Crystal; Symmetry; Functional; Mean Ti-site bond distance (CN = 4) [Å]
monoclinic TiCu2S3; Cc, #9; DFT (PBEsol); 2.290
monoclinic TiHf2Si2; C2/m, #12; r2SCAN meta-GGA; 2.501
monoclinic PbTiCu4S4Se2; Cm, #8; r2SCAN meta-GGA; 2.366